Computed values

Th5GeAs4 in Immm, (103) surface / r²SCAN / electron work function: 3.05 eV
Rh3LaP(001) slab in P4mm / r²SCAN / surface energy per unit area: 1.72 J m⁻²
In2GeTe in I-42d / GGA-PBEsol / volume: 32.3 Å³ per atom
Tb2Ti2O5S2 in I4/mmm / r²SCAN+rVV10 / bulk elastic modulus: 151 GPa
AgCd2InS4 in Cm / DD-r²SCANH with spin-orbit coupling / difference between the lowest direct and fundamental band gaps (E_dir − Eg) in DD-r2SCANH: 0.00 eV
ordered AlSb0.5P0.5 in I-42d / Boltzmann equation in r²SCAN / relative coherence contribution to the lattice thermal conductivity at 300 K (BTE, r2SCAN): 0.49 % / lattice thermal conductivity anisotropy ratio κ_max/κ_min at 300 K (BTE, r2SCAN): 1.08 / r2SCAN BTE phonon thermal conductivity κph in the direction of poorest heat conduction at 300 K: 29.73 W m-1 K-1 / average relative linewidth ⟨Γ/ω⟩ at 300 K from the r2SCAN phonon Boltzmann equation: 0.40 % / directionally averaged lattice contribution to the thermal conductivity at 300 K (DFT, r2SCAN): 31.29 W m-1 K-1
Sr2CoO3 in Immm / r²SCAN (remark: the magnetic order is undecided) / maximum magnetic moment on an individual atom: 1.41 μ_B / saturation magnetisation μ_0M_s: 0.00 T / absolute spin polarisation at the Fermi level: 0.00 % / lowest energy among non-FM spin configurations, referenced to FM: -2 meV per magnetic atom
Cu4NiHo in P-6m2, wavelength: 555, thickness: 200 / PBEsol, from the optical spectrum / Drude plasma frequency: 4.68 eV
CuMgY4(110) slab in F-43m / r²SCAN / electron work function: 3.27 eV
LuGe2 in Cmcm / r²SCAN / volume: 20.0 Å³ per atom
Hf2Pd9Hg in P4/mmm / r²SCAN / ΔHf: -0.69 eV atom⁻¹
Bi2Sr4O in I4mm / r²SCAN+rVV10 / shear modulus of elasticity: 27 GPa / Young's modulus: 65 GPa
Co2Fe5 in R-3m / r²SCAN, with independent particles / k (film, λ = 193 nm): 1.58 / real part of the film's complex refractive index at 193 nm: 0.87 / film thickness required to reach an optical density of 3 at 193 nm: 72 nm
Nb2O13Se4 in Pc / r²SCAN+rVV10 / computed bandgap: 2.80 eV
BaMo3O10 in P21/c / HSE06, on the structure from r²SCANh / HSE06 electronic dielectric constant: 4.08
Nb2MnFe3 in P63/mmc / r²SCAN+DMFT at 600 K with a fixed double counting / relative change in resistivity for a tenfold reduction in the assumed scattering rate: 39 % / paramagnetic DMFT electronic thermal conductivity at 600 K: 18.9 W m-1 K-1